Task: estimate the r²SCAN+rVV10 result for the reaction Mo(NtBu)2(NMe2)2 → C12H29MoN4* + H* (by C-H scission; Mo(NtBu)2(NMe2)2 = bis(tert-butylimido)bis(dimethylamido)molybdenum) on bare Cu(111) slab (A = 1.48 nm² per cell) (remark: this method missed its lab check on barriers).
Answer: activation barrier (from the adsorbed state) 1.13 eV and transition-state energy (relative to the separated reactants) -0.83 eV

Task: estimate the CCSD(T)//ωB97X-D3(BJ) result for the PH + H channel of gas-phase PH2 dissociation (remark: not checked against measurements).
Answer: bond dissociation energy at 0 K 3.24 eV